symmetric Σ = 67 (337) [1-10] tilt boundary in fcc gold | r2SCAN meta-GGA (remark: a lower structure may exist; may depend on the cell's size) | largest interstitial site radius, taken to the nearest atomic centre rather than the atom's surface: 2.24 Å
interfacial O vacancy in the SiO2/Si(001) model 2, 0.3 Å into the amorphous SiO2 from interface 1, total charge +1, reaction: among the atoms of Si-H-Si, a step that breaks Si-H and forms Si-Si and O-H | r2SCAN + transition-state theory with a kT/h prefactor (remark: one path at one site in one model; a more direct path may be much lower; not checked against measurements) | log10 kf (kf in s⁻¹, ZPE-corrected) at 125 °C: -16.9 | log10 kf (kf in s⁻¹, ZPE-corrected) at 400 °C: -4.5 | log10 of the ZPE-corrected reverse rate constant in s⁻¹ at 125 °C: -4.0 | log10 of the ZPE-corrected reverse rate constant in s⁻¹ at 400 °C: 3.1
the gas-phase dissociative ionization e⁻ + SnH2(AsH3) → SnH(AsH3)⁺ + H + 2 e⁻ | PBE0-D3(BJ)//ωB97X-D3(BJ) (remark: not checked against measurements) | thermodynamic energy threshold E_thr at 0 K: 9.03 eV
amorphous In-Zn mixed oxide with a molar In-to-Zn ratio of 5:1, O atom (bonded to 3 In and 1 Zn at 2.14 to 2.22 Å), quenched structure 2, no defects | LAK on r2SCAN geometries (remark: such values missed their lab check; a learned potential made the glass) | ¹⁷O NMR quadrupolar coupling parameter C_Q: 1.75 MHz